DFT results

PBEsol predicts that the (010) surface plane of monoclinic PtPdTe₂Se₂ (#7) (6.5-Å-thick slab) has an electron affinity of 4.7 eV.